Relaxed structures from a DFT study of the gas-phase ligand exchange RuCl4 + SiH(CH3)3 → RuHCl3 + SiCl(CH3)3

They can include metastable forms and fragments. Learned potentials proposed many of the starting structures.

The reactants' complex (3 C, 4 Cl, 10 H, 1 Ru and 1 Si atoms, singlet), relaxed in ωB97X-D3(BJ):
19
pbc="F F F"
Ru -0.222 2.471 -0.05
Cl -0.221 4.667 0.367
Cl -1.561 1.921 1.589
Cl -1.085 2.607 -2.047
Cl 1.943 2.205 0.104
C -1.649 -1.397 -0.16
H -1.578 -2.475 0.058
H -2.075 -1.278 -1.168
H -2.341 -0.944 0.566
Si 0.03 -0.611 -0.047
H -0.292 0.81 -0.527
C 0.763 -0.707 1.651
H 0.081 -0.311 2.415
H 0.948 -1.771 1.875
H 1.721 -0.173 1.715
C 1.201 -1.163 -1.379
H 1.456 -2.227 -1.241
H 2.132 -0.579 -1.346
H 0.749 -1.044 -2.375
